First-principles data

r2SCAN run on monoclinic V-Rh-Pt compound V3Rh2Pt3 in Pm, No. 6 (remark: doubtful) finished: V3Rh5–V3Pt5 mixing energy (Amm2 endmembers as reference) = -38.35 meV per atom